Computed values

With rev-vdW-DF2, we obtain for the reaction Ir(CH2CHCH2)(CO)3* → Ir(CH2CHCH2)(CO)2* + CO* on Ir(211) precovered with 7.7 O per nm² (1.82 nm² cell) (remark: this method missed its lab check on clean surfaces' barriers; an adsorbed state may be short-lived; it may split as it lands) an energy barrier for the surface reaction from the adsorbed initial state of 0.02 eV.
Calculations on scission of surface-bound CC(O)O into surface-bound CO₂ and a carbon adatom on Rh(100) with rev-vdW-DF2 (remark: this method missed its lab check) yield an energy barrier for the surface reaction from the adsorbed initial state of 0.37 eV.
With RPBE//rev-vdW-DF2, we obtain for the decomposition of CH₃OH* to CH₃O* + H* over Ru(101̄5) in the presence of coadsorbed cyclopentadienyl (Cp) at 1.8 nm⁻² (A = 1.69 nm²) an energy barrier for the surface reaction from the adsorbed initial state of 0.56 eV and a reverse barrier referenced to the products adsorbed separately of 1.40 eV.
With rev-vdW-DF2, we obtain for the reaction Ni(acac)* → Ni(CH3C(O)CHC(CH2)O)* + H* on Al-terminated NiAl(100) (acac: acetylacetonate) (remark: this method missed its lab check) an energy barrier for the surface reaction from the adsorbed initial state of 0.78 eV.
With rev-vdW-DF2, we obtain for the fragmentation of surface-bound Ru(CO)₅ into surface-bound Ru(CO)₄ and CO on aluminum-terminated RuAl(100) with 14.9 predeposited aluminum atoms per square nanometer (A = 1.61 nm²) (remark: this method missed its lab check on clean surfaces' barriers; an adsorbed state may be short-lived; the surface itself rearranges; the layer is metastable; further bonds break past the saddle) an energy barrier for the surface reaction from the adsorbed initial state of 0.20 eV.
With r2SCAN+rVV10//rev-vdW-DF2, we obtain for the reaction cyclo[CH(SiCl2)CHCHCHCH]* → (Cp)* + SiCl2* on Mo/Si-terminated tetragonal MoSi2(110) (remark: the same calculation in rev-vdW-DF2 missed its lab check) an energy barrier for the surface reaction from the adsorbed initial state of 1.27 eV.
With RPBE//rev-vdW-DF2, we obtain for the cleavage of CH₂N* into HCN* and H* on the Al/Cu-terminated (101) surface of θ-phase CuAl₂ an energy barrier for the surface reaction from the adsorbed initial state of 1.04 eV.
Calculations on MoO(OH)I₂* dissociation to MoO₂I₂* + H* at the (111) surface of molybdenum with RPBE//rev-vdW-DF2 yield an energy barrier for the surface reaction from the adsorbed initial state of 1.23 eV.
With r2SCAN+rVV10//rev-vdW-DF2, we obtain for B–F bond scission of BF* to B* + F* over Pt(111) (remark: the same calculation in rev-vdW-DF2 missed its lab check) an energy barrier for the surface reaction from the adsorbed initial state of 2.99 eV.
Calculations on the reaction Hf(CH3O)(MeCp)(CH3)* → Hf(MeCp)(CH3)* + CH3O* on Hf/N-terminated HfN(100) with rev-vdW-DF2 (remark: this method missed its lab check) yield an energy barrier for the surface reaction from the adsorbed initial state of 1.20 eV.
Calculations on the reaction Al(iPr-amd)I* → AlI* + iPr-amd* on Al/Cu-terminated η2-CuAl(001) (axes b < c < a) (iPr-amd: N,N'-diisopropylacetamidinate) with optB88-vdW//rev-vdW-DF2 (remark: the same calculation in rev-vdW-DF2 missed its lab check) yield an energy barrier for the surface reaction from the adsorbed initial state of 1.15 eV.
Calculations on the loss of one H atom from adsorbed CHN(CH)CH₂CH₂N to the Co/Si-terminated CoSi₂(110) surface, leaving CHN(CH)CH₂CHN* and H* with r2SCAN+rVV10//rev-vdW-DF2 (remark: the same calculation in rev-vdW-DF2 missed its lab check) yield an energy barrier for the surface reaction from the adsorbed initial state of 1.42 eV.